First-principles data

[DFT-PBE] Ag/Pd(100) system at a growth temperature of 355 K and a deposition flux of 15 monolayers/s: descent barrier = 0.468 eV